{"compound": "Ba2In7Sn", "space_group": "P-4m2", "method": "DFT-r2SCAN", "closest In–In contact distance [Å]": 2.83, "closest In–Sn contact distance [Å]": 2.98, "closest Ba–In contact distance [Å]": 3.87}
{"compound": "Ca2Co4Ge3P", "space_group": "P4mm", "method": "DFT-r2SCAN", "closest Co–P contact distance [Å]": 2.20, "closest Co–Ge contact distance [Å]": 2.30, "closest Ca–Co contact distance [Å]": 3.07, "closest Ca–Ge contact distance [Å]": 3.08}
{"compound": "BaRhZn2", "space_group": "R3m", "method": "DFT-r2SCAN", "closest Rh–Zn contact distance [Å]": 2.54, "closest Zn–Zn contact distance [Å]": 2.60, "closest Ba–Zn contact distance [Å]": 3.16}
{"compound": "CsKSiOSe2", "space_group": "P-1", "method": "r2SCAN+rVV10", "closest Si–O contact distance [Å]": 1.71, "closest Si–Se contact distance [Å]": 2.21, "closest K–O contact distance [Å]": 2.63, "closest Cs–O contact distance [Å]": 3.18}
{"compound": "CsCl-type CsF", "method": "DFT-r2SCAN", "closest Cs–F contact distance [Å]": 3.15}
{"compound": "K2UNp2Se6", "space_group": "C2/m", "method": "r2SCAN+rVV10", "closest U–Se contact distance [Å]": 2.85, "closest Np–Se contact distance [Å]": 2.93, "closest K–Se contact distance [Å]": 3.31}
{"compound": "Y2Rh6P", "space_group": "Fm-3m", "method": "DFT-r2SCAN", "closest Rh–P contact distance [Å]": 2.23, "closest Y–Rh contact distance [Å]": 2.96}
{"compound": "Ba2In3Sn", "space_group": "Pmm2", "method": "DFT-r2SCAN", "closest In–In contact distance [Å]": 2.78, "closest In–Sn contact distance [Å]": 2.84, "closest Ba–In contact distance [Å]": 3.81, "closest Ba–Sn contact distance [Å]": 3.82}
{"compound": "CaZrGeO5", "space_group": "C2/c", "method": "DFT-r2SCAN", "closest Ge–O contact distance [Å]": 1.75, "closest Zr–O contact distance [Å]": 2.02, "closest Ca–O contact distance [Å]": 2.24}
{"compound": "TiVRuSn", "space_group": "F-43m", "method": "DFT-r2SCAN", "closest Ti–Ru contact distance [Å]": 2.74, "closest Ti–V contact distance [Å]": 2.74, "closest V–Sn contact distance [Å]": 2.74}
{"compound": "Cs2ThS3", "space_group": "C2/m", "method": "r2SCAN+rVV10", "closest Th–S contact distance [Å]": 2.82, "closest Cs–S contact distance [Å]": 3.28}
{"compound": "Ba6SeS3Cl2", "space_group": "C2/m", "method": "r2SCAN+rVV10", "closest Ba–S contact distance [Å]": 3.12, "closest Ba–Se contact distance [Å]": 3.23, "closest Ba–Cl contact distance [Å]": 3.26}
{"compound": "MgScHf2N4", "space_group": "Imma", "method": "DFT-r2SCAN", "closest Hf–N contact distance [Å]": 2.22, "closest Sc–N contact distance [Å]": 2.26, "closest Mg–N contact distance [Å]": 2.27}
{"compound": "PbLaInCl6", "space_group": "P-31c", "method": "r2SCAN+rVV10", "closest La–Cl contact distance [Å]": 2.80, "closest Pb–Cl contact distance [Å]": 2.89, "closest In–Cl contact distance [Å]": 3.14}
{"compound": "La5Pt2In", "space_group": "I4/mcm", "method": "DFT-r2SCAN", "closest La–Pt contact distance [Å]": 3.06, "closest La–In contact distance [Å]": 3.49}
{"compound": "Cs2TiBr4", "space_group": "I4/mmm", "method": "r2SCAN+U+rVV10", "closest Ti–Br contact distance [Å]": 2.70, "closest Cs–Br contact distance [Å]": 3.58}
{"compound": "K3CrS4", "space_group": "Fmm2", "method": "r2SCAN+rVV10", "closest Cr–S contact distance [Å]": 2.12, "closest K–S contact distance [Å]": 3.06}
{"compound": "Ba2InTe4", "space_group": "P-1", "method": "r2SCAN+rVV10", "closest In–Te contact distance [Å]": 2.73, "closest Te–Te contact distance [Å]": 2.79, "closest Ba–Te contact distance [Å]": 3.44}
{"compound": "CaNiCuSi", "space_group": "R3m", "method": "DFT-r2SCAN", "closest Ni–Si contact distance [Å]": 2.32, "closest Cu–Si contact distance [Å]": 2.39, "closest Ca–Ni contact distance [Å]": 2.84}
{"compound": "Tl2AgICl4", "space_group": "P2/m", "method": "r2SCAN+rVV10", "closest Ag–Cl contact distance [Å]": 2.39, "closest I–Cl contact distance [Å]": 2.56, "closest Tl–Cl contact distance [Å]": 3.04}
{"compound": "Ti6WFe5", "space_group": "Immm", "method": "DFT-r2SCAN", "closest Ti–Fe contact distance [Å]": 2.58, "closest Ti–W contact distance [Å]": 2.66}
{"compound": "LaBiAl2O6", "space_group": "Imm2", "method": "DFT-r2SCAN", "closest Al–O contact distance [Å]": 1.88, "closest Bi–O contact distance [Å]": 2.36, "closest La–O contact distance [Å]": 2.41}
{"compound": "Ba4In3Al", "space_group": "Pmm2", "method": "DFT-r2SCAN", "closest In–Al contact distance [Å]": 2.99, "closest In–In contact distance [Å]": 3.07, "closest Ba–In contact distance [Å]": 3.62, "closest Ba–Al contact distance [Å]": 3.63}
{"compound": "ScMgZn", "space_group": "P-62m", "method": "DFT-r2SCAN", "closest Mg–Zn contact distance [Å]": 2.67, "closest Sc–Zn contact distance [Å]": 2.92}